Simulation summary

* NbIr3 in R-3m: SevenNet-0 (machine-learned potential) Voigt–Reuss–Hill shear modulus 61.07 GPa, Hill Young's modulus EH 171.8 GPa, elastic modulus C11 385.1 GPa, elastic modulus C12 268.1 GPa, elastic modulus C44 62.82 GPa, Poisson's ratio (Hill) 0.407
* Pt2Au3Ag2 in C2/m: MACE-MPA-0 (machine-learned potential) Voigt–Reuss–Hill shear modulus 35.96 GPa, Hill Young's modulus EH 99.32 GPa, Poisson's ratio (Hill) 0.381, vL (polycrystal) 3.365 km/s, transverse elastic wave velocity in the polycrystal 1.476 km/s, Debye temperature from elastic wave velocities 192.2 K
* Cs2MgBr4 in I4/mmm: revPBE0 Voigt–Reuss–Hill shear modulus 6.44 GPa, Hill Young's modulus EH 16.38 GPa, elastic modulus C11 23.62 GPa, elastic modulus C12 6.39 GPa, elastic modulus C13 6.82 GPa, elastic modulus C33 20.90 GPa
* SrCa2Ga2 in P4/mbm: MACE-MPA-0 (machine-learned potential) (remark: doubtful: it relaxed to a cell whose proportions differ from the given one's by over 8%) Voigt–Reuss–Hill shear modulus 16.84 GPa, Hill Young's modulus EH 42.24 GPa, elastic modulus C11 54.92 GPa, elastic modulus C12 17.44 GPa, elastic modulus C13 21.00 GPa, elastic modulus C33 33.98 GPa